{"compound": "ordered HgS0.8Te0.2", "space_group": "I-4m2, tetragonal", "method": "DFT-HSE06", "lowest optical phonon at the zone centre (negative if imaginary) [cm⁻¹]": 15.04}
{"compound": "Hf4CF3", "space_group": "Pm-3m", "method": "DFT-HSE06", "lowest optical phonon at the zone centre (negative if imaginary) [cm⁻¹]": -311.4}
{"compound": "MgTe2", "space_group": "Pnnm", "method": "PET-OMAD-S (machine-learned potential)", "lowest optical phonon at the zone centre (negative if imaginary) [cm⁻¹]": 14.61}
{"compound": "Cs2RbSbF6", "space_group": "Fm-3m, cubic", "method": "DFT-r2SCAN", "lowest optical phonon at the zone centre (negative if imaginary) [cm⁻¹]": -91.36, "mean electronic relative permittivity": 2.350, "long-wavelength refractive index (mean over directions)": 1.533, "birefringence (extraordinary less ordinary index)": 0.000}
{"compound": "CsRb2Ir3Te6", "space_group": "Cm, monoclinic", "method": "DFT-HSE06", "lowest optical phonon at the zone centre (negative if imaginary) [cm⁻¹]": 53.57}
{"compound": "BCl3", "space_group": "P63/m", "system": "at 4 GPa", "method": "PBEsol+D3(BJ)", "lowest optical phonon at the zone centre (negative if imaginary) [cm⁻¹]": 76.54}
{"compound": "VP", "space_group": "Cmcm, orthorhombic", "method": "DFT-PBEsol", "lowest optical phonon at the zone centre (negative if imaginary) [cm⁻¹]": 182.3}
{"compound": "Sc2InAl2N5", "space_group": "C2/m", "system": "+2% biaxial strain in the (001) plane, other dimensions held", "method": "DFT-PBEsol", "lowest optical phonon at the zone centre (negative if imaginary) [cm⁻¹]": 74.86, "mean electronic relative permittivity": 8.023, "long-wavelength refractive index (mean over directions)": 2.833}
{"compound": "CuCd2GaS4", "space_group": "I-4, tetragonal", "system": "keeping the CuHg2GaS4 lattice", "method": "PET-OMAD-S (machine-learned potential)", "lowest optical phonon at the zone centre (negative if imaginary) [cm⁻¹]": 62.55}
{"compound": "Nb2WSi6", "space_group": "C222, orthorhombic", "method": "PET-OMat-S (machine-learned potential)", "lowest optical phonon at the zone centre (negative if imaginary) [cm⁻¹]": 145.4}
{"compound": "rutile IrO2", "system": "+1% uniaxial deformation along [100]", "method": "DFT-PBEsol", "lowest optical phonon at the zone centre (negative if imaginary) [cm⁻¹]": 178.1}
{"compound": "ordered Cd0.75Zn0.25S0.75Te0.25", "space_group": "Pm, monoclinic", "system": "+1% equibiaxial strain in (010), other strain components zero", "method": "MACE-MPA-0+D3(BJ) (machine-learned potential)", "lowest optical phonon at the zone centre (negative if imaginary) [cm⁻¹]": 38.75}
{"compound": "GaBr2I", "space_group": "P-1, triclinic", "system": "at 8 GPa", "method": "rVV10", "lowest optical phonon at the zone centre (negative if imaginary) [cm⁻¹]": 40.82}
{"compound": "CdZn2O3", "space_group": "P3m1, trigonal", "method": "DFT-r2SCAN", "lowest optical phonon at the zone centre (negative if imaginary) [cm⁻¹]": 28.27, "mean lattice thermal conductivity at 300 K [W/(m K)]": 10.31, "lattice thermal conductivity across the c axis at 300 K [W/(m K)]": 13.01, "mean lattice thermal conductivity at 300 K with a single isotope of each element [W/(m K)]": 10.83}
{"compound": "K2CaMg2Te4", "space_group": "C2/m, monoclinic", "method": "MACE-MPA-0 (machine-learned potential)", "lowest optical phonon at the zone centre (negative if imaginary) [cm⁻¹]": 45.51}
{"compound": "Mo2RhPt", "space_group": "Pmmm", "method": "DFT-PBEsol", "lowest optical phonon at the zone centre (negative if imaginary) [cm⁻¹]": 116.8, "electron-phonon coupling constant λ": 0.559, "electrons' mean free path at 300 K [nm]": 6.913}
{"compound": "Ag2PbO2", "space_group": "C2/c", "system": "+2.4% biaxial strain in the (010) plane", "method": "DFT-r2SCAN", "lowest optical phonon at the zone centre (negative if imaginary) [cm⁻¹]": 41.66, "mean electronic relative permittivity": 6.851, "long-wavelength refractive index (mean over directions)": 2.618}
{"compound": "AlSCl", "space_group": "P3m1", "system": "+1% uniaxial strain along [1-100]", "method": "PET-OMAD-S+D3(BJ) (machine-learned potential)", "lowest optical phonon at the zone centre (negative if imaginary) [cm⁻¹]": 63.76}
{"compound": "ordered GaAs0.8Sb0.2", "space_group": "R3m, rhombohedral", "method": "DFT-PBEsol", "lowest optical phonon at the zone centre (negative if imaginary) [cm⁻¹]": 37.35}
{"compound": "LuCoPO", "space_group": "P4/nmm, tetragonal", "system": "+1.5% equibiaxial strain in (001), other strain components zero", "method": "DFT-PBEsol", "lowest optical phonon at the zone centre (negative if imaginary) [cm⁻¹]": 61.36}
{"compound": "AgCuSb2S4", "space_group": "I-42m, tetragonal", "method": "SevenNet-l3i5 (machine-learned potential)", "lowest optical phonon at the zone centre (negative if imaginary) [cm⁻¹]": -43.41}
{"compound": "ZrTi2C", "space_group": "Cmmm", "method": "DFT-PBEsol", "lowest optical phonon at the zone centre (negative if imaginary) [cm⁻¹]": 166.4, "electron-phonon coupling constant λ": 0.400, "electrons' mean free path at 300 K [nm]": 4.192}
{"compound": "Ga2TeS", "space_group": "P-3m1", "system": "+4.5% shear strain between [1-100] and [0001]", "method": "PET-OMat-S+D3(BJ) (machine-learned potential)", "lowest optical phonon at the zone centre (negative if imaginary) [cm⁻¹]": 15.87}
{"compound": "Sn2HfGeN4", "space_group": "Cm", "system": "+1% uniaxial strain along [010]", "method": "DFT-r2SCAN", "lowest optical phonon at the zone centre (negative if imaginary) [cm⁻¹]": 85.21, "mean electronic relative permittivity": 8.560, "long-wavelength refractive index (mean over directions)": 2.926}